{"compound": "antipolar o-Hf₀.₅Zr₀.₅O₂ (Pbca) with 3.12% Ba cation substitution compensated by 1.56% vacancies on the O sublattice", "system": "clamped to the polar phase's (111) plane at 0% biaxial strain, in its own lowest orientation, one quasi-random Zr16Hf15BaO63 cell", "method": "r2SCAN+rVV10", "remark": "not checked against measurements", "shortest cell edge in the pseudocubic setting [Å]": 5.031, "middle pseudocubic lattice parameter [Å]": 5.101, "largest pseudocubic lattice parameter [Å]": 5.268}
{"compound": "P21/c monoclinic phase of Hf₀.₅Zr₀.₅O₂ with Ge dopants on 3.12% of cation sites and Ce co-dopants on 3.12%", "system": "stress-free, one quasi-random Hf15Zr15GeCeO64 cell", "method": "r2SCAN+rVV10", "remark": "not checked against measurements", "shortest cell edge in the pseudocubic setting [Å]": 5.122, "middle pseudocubic lattice parameter [Å]": 5.181, "largest pseudocubic lattice parameter [Å]": 5.323}
{"compound": "centrosymmetric orthorhombic (Pbcn) HfO₂ with Lu dopants on 6.25% of the metal sites and dopant-compensating vacancies on 1.56% of the O sites", "system": "clamped to the polar phase's (001) plane at -2% biaxial strain, in its own lowest orientation, one quasi-random Hf30Lu2O63 cell", "method": "GGA-PBEsol", "remark": "not checked against measurements", "shortest cell edge in the pseudocubic setting [Å]": 4.928, "middle pseudocubic lattice parameter [Å]": 5.131, "largest pseudocubic lattice parameter [Å]": 5.679}
{"compound": "polar o-ZrO₂ with 6.25% of the cations replaced by Ga and 1.56% of the O sites left vacant as compensation", "system": "clamped to the polar phase's (001) plane at -2% biaxial strain, in its own lowest orientation, one quasi-random Zr30Ga2O63 cell", "method": "r2SCAN+rVV10", "remark": "not checked against measurements", "shortest cell edge in the pseudocubic setting [Å]": 4.950, "middle pseudocubic lattice parameter [Å]": 5.156, "largest pseudocubic lattice parameter [Å]": 5.280}
{"compound": "monoclinic P21/c HfO₂ with 6.25% cation-site Tb doping and 1.56% of O sites vacant for charge compensation", "system": "stress-free, one quasi-random Hf30Tb2O63 cell", "method": "HSE", "remark": "not checked against measurements", "shortest cell edge in the pseudocubic setting [Å]": 5.164, "middle pseudocubic lattice parameter [Å]": 5.187, "largest pseudocubic lattice parameter [Å]": 5.328}
{"compound": "orthorhombic antipolar ZrO₂ (space group No. 61, Pbca) containing aluminum on 6.25% and tantalum on 6.25% of its cation sites", "system": "clamped to the polar phase's (001) plane at -2% biaxial strain, in its own lowest orientation, one quasi-random Zr28Al2Ta2O64 cell", "method": "GGA-PBEsol", "remark": "not checked against measurements", "shortest cell edge in the pseudocubic setting [Å]": 4.912, "middle pseudocubic lattice parameter [Å]": 5.152, "largest pseudocubic lattice parameter [Å]": 5.215}
{"compound": "monoclinic (P21/c) Hf0.5Zr0.5O2 with La on 9.38% of the cation sites and V on 9.38% of the cation sites", "system": "stress-free, one quasi-random Hf13Zr13La3V3O64 cell", "method": "DFT-LDA", "remark": "not checked against measurements", "shortest cell edge in the pseudocubic setting [Å]": 5.088, "middle pseudocubic lattice parameter [Å]": 5.161, "largest pseudocubic lattice parameter [Å]": 5.296}
{"compound": "monoclinic (P21/c) ZrO2 with Ga on 9.38% of the cation sites and V on 9.38% of the cation sites", "system": "stress-free, one quasi-random Zr26Ga3V3O64 cell", "method": "r2SCAN+rVV10", "remark": "not checked against measurements", "shortest cell edge in the pseudocubic setting [Å]": 5.094, "middle pseudocubic lattice parameter [Å]": 5.098, "largest pseudocubic lattice parameter [Å]": 5.364}
{"compound": "Si/Ti co-doped tetragonal ZrO₂ (P42/nmc) with 3.12% Si and 3.12% Ti on the cation sites", "system": "stress-free, one quasi-random Zr30SiTiO64 cell", "method": "DFT-LDA", "remark": "not checked against measurements", "shortest cell edge in the pseudocubic setting [Å]": 5.018, "middle pseudocubic lattice parameter [Å]": 5.030, "largest pseudocubic lattice parameter [Å]": 5.093}
{"compound": "monoclinic (P21/c) HfO2 with Sc on 9.38% of the cation sites and V on 9.38% of the cation sites", "system": "stress-free, one quasi-random Hf26Sc3V3O64 cell", "method": "HSE", "remark": "not checked against measurements", "shortest cell edge in the pseudocubic setting [Å]": 5.096, "middle pseudocubic lattice parameter [Å]": 5.118, "largest pseudocubic lattice parameter [Å]": 5.329}
{"compound": "P42/nmc HfO₂ containing 3.12 cation% Mg, compensating O vacancies on 1.56% and further uncompensated O vacancies on 1.56% of the O sites", "system": "stress-free, one quasi-random Hf31MgO62 cell", "method": "HSE", "remark": "not checked against measurements; the tetragonal cell is distorted, and is tetragonal only on average", "shortest cell edge in the pseudocubic setting [Å]": 5.061, "middle pseudocubic lattice parameter [Å]": 5.061, "largest pseudocubic lattice parameter [Å]": 5.172}
{"compound": "polar orthorhombic (Pca21) HfO₂ with N on 3.12% of the anion sites and compensating vacancies on 1.56% of the O sites", "system": "clamped to the polar phase's (001) plane at 0% biaxial strain, in its own lowest orientation, Hf32O61N2 cell", "method": "DFT-LDA", "remark": "not checked against measurements", "shortest cell edge in the pseudocubic setting [Å]": 4.980, "middle pseudocubic lattice parameter [Å]": 5.016, "largest pseudocubic lattice parameter [Å]": 5.178}